First-principles data

crystal, symmetry, case, method, remark, result
amorphous oxide with a metal composition of In:Ga:Zn = 4:2:3, -, "O atom (bonded to 3 In and 1 Zn; 2.70 Å from the defect) at interstitial H (charge +1; as a hydroxyl; nearest metals Zn at 2.4 Å, In at 2.5 Å, Zn at 2.5 Å, In at 2.6 Å and In at 2.6 Å)", DFT-r2SCAN, such values missed their lab check; a learned potential made the glass, ¹⁷O quadrupolar coupling constant C_Q 2.34 MHz; asymmetry ηQ of the quadrupole coupling tensor 0.40
InN, P6₃mc, "Sb solute atom at an In lattice site near the I1 SF on (0001), charge 0", HSE06 on r2SCAN geometries, not checked against measurements; the reference site may not be converged; the charge may not stay on the guest, "ΔE_seg (site adjacent to the fault plane, nearest position, negative = segregation favored) -0.069 eV"